Computed values

At the GGA-PBEsol level, K3B2TaNb2O12 (Amm2) shows a mean atomic volume of 13.1 Å³ per atom.

At the GGA-PBEsol level, the (11-20) surface of TaNbC2 (R-3m) (6.3 Å film) shows a surface energy per unit area of 3.54 J/m2.

According to GGA-PBE, Cu3BrI2 (Imm2) has a bulk modulus B of 40 GPa.

According to PBE+D3(BJ), a neutral vacant hafnium site (VHf) (site 3 of 3) in Hf3ZrSe8 (P2/m) (24-atom supercell, elemental reference states) has a defect formation energy of 7.03 eV.